Simulation summary

monoclinic Ga₂O₃, nearest-neighbor Oᵢ–In_Ga pair, most favourable atomic arrangement for each defect charge by HSE06 (remark: the pair may not be bound; the supercell may bias an open shell's anisotropy; not checked against measurements) -> lowest principal value of the elastic dipole (positive if it expands the crystal) (charge +1, Fermi level at the valence band top) 16.1 eV, middle principal value of the elastic dipole (positive if it expands the crystal) (charge +1, Fermi level at the valence band top) 20.3 eV, highest principal value of the elastic dipole (positive if it expands the crystal) (charge +1, Fermi level at the valence band top) 21.0 eV
monoclinic HfO₂, nearest-neighbor Cuᵢ–Sr_Hf pair, most favourable atomic arrangement for each defect charge by HSE06 (remark: the supercell may bias an open shell's anisotropy; not checked against measurements) -> lowest principal value of the elastic dipole (positive if it expands the crystal) (charge 0) 18.4 eV, middle principal value of the elastic dipole (positive if it expands the crystal) (charge 0) 22.9 eV, highest principal value of the elastic dipole (positive if it expands the crystal) (charge 0) 34.9 eV
ordered Hf₀.₅Zr₀.₅O₂ (space group Pc, #7), nearest-neighbor Sc_Hf–N_O pair, ordered alloy, lowest-energy configuration for each charge state by HSE06 (remark: not checked against measurements) -> lowest principal value of the elastic dipole (positive if it expands the crystal) (charge +2, Fermi level at the valence band top) -1.2 eV, middle principal value of the elastic dipole (positive if it expands the crystal) (charge +2, Fermi level at the valence band top) 5.6 eV, highest principal value of the elastic dipole (positive if it expands the crystal) (charge +2, Fermi level at the valence band top) 11.4 eV
wurtzite GaN, nearest-neighbor Gaᵢ–In_Ga pair, most favourable atomic arrangement for each defect charge by DD-r2SCAN (remark: not checked against measurements) -> lowest principal value of the elastic dipole (positive if it expands the crystal) (charge +3, Fermi level at the valence band top) 20.8 eV, middle principal value of the elastic dipole (positive if it expands the crystal) (charge +3, Fermi level at the valence band top) 30.7 eV, highest principal value of the elastic dipole (positive if it expands the crystal) (charge +3, Fermi level at the valence band top) 32.9 eV
zinc-blende GaAs (space group F4̄3m, #216), nearest-neighbor Ga_As–B_Ga pair, most favourable atomic arrangement for each defect charge by r2SCAN -> lowest principal value of the elastic dipole (positive if it expands the crystal) (charge -1, Fermi level at the valence band top) -12.0 eV, middle principal value of the elastic dipole (positive if it expands the crystal) (charge -1, Fermi level at the valence band top) -6.6 eV, highest principal value of the elastic dipole (positive if it expands the crystal) (charge -1, Fermi level at the valence band top) -5.6 eV
cubic diamond (C), nearest-neighbor S_C–Al_C pair, most favourable atomic arrangement for each defect charge by r2SCAN -> lowest principal value of the elastic dipole (positive if it expands the crystal) (charge +1, Fermi level at the valence band top) 33.5 eV, middle principal value of the elastic dipole (positive if it expands the crystal) (charge +1, Fermi level at the valence band top) 54.8 eV, highest principal value of the elastic dipole (positive if it expands the crystal) (charge +1, Fermi level at the valence band top) 54.8 eV
B4 ZnO, nearest-neighbor Na_Zn–Cu_Zn pair, most favourable atomic arrangement for each defect charge by DD-r2SCAN (remark: not checked against measurements) -> lowest principal value of the elastic dipole (positive if it expands the crystal) (charge -1, Fermi level at the valence band top) 2.9 eV, middle principal value of the elastic dipole (positive if it expands the crystal) (charge -1, Fermi level at the valence band top) 4.7 eV, highest principal value of the elastic dipole (positive if it expands the crystal) (charge -1, Fermi level at the valence band top) 4.8 eV
HfSiO4 (space group I41/amd), Co on Hf's site, in its lowest form at each charge by r2SCAN (remark: the supercell may bias an open shell's anisotropy; not checked against measurements) -> lowest principal value of the elastic dipole (positive if it expands the crystal) (charge -2, Fermi level at the valence band top) 1.8 eV, middle principal value of the elastic dipole (positive if it expands the crystal) (charge -2, Fermi level at the valence band top) 3.1 eV, highest principal value of the elastic dipole (positive if it expands the crystal) (charge -2, Fermi level at the valence band top) 9.5 eV